Task: estimate the DFT (r2SCAN) result for the gallium-carbon pair (Ga_Hf–C_O) in hafnium zirconate (Pc) (polar orthorhombic phase, Hf and Zr in alternate (001) planes, charge +1, at a 4-fold site of O, C1 symmetry, local vibrational mode: the 2nd highest of 2, an asymmetric O-C-Zr stretch) (remark: may lie within the host's longitudinal optical band).
Answer: share of the mode's kinetic energy (on the defect's C) 0.48, share of the mode's kinetic energy (on an O 1.45 Å from the defect's C) 0.20 and share of the mode's kinetic energy (on an O 1.50 Å from the defect's C) 0.04

Task: estimate the DFT (r2SCAN) result for the beryllium-boron pair (Be_i–B_Ga) in gallium mononitride (charge +2, Cs symmetry, local vibrational mode: the 7th highest of 13, mostly of atoms other than the defect's B and Be, in a phonon gap).
Answer: share of the mode's kinetic energy (on an N 1.80 Å from the defect's Be) 0.42, share of the mode's kinetic energy (on an N 1.46 Å from the defect's B) 0.24, share of the mode's kinetic energy (on an N 1.56 Å from the defect's B) 0.04, share of the mode's kinetic energy (on an N 1.64 Å from the defect's Be) 0.04, share of the mode's kinetic energy (on the defect's B) 0.04 and share of the mode's kinetic energy (on the defect's Be) 0.03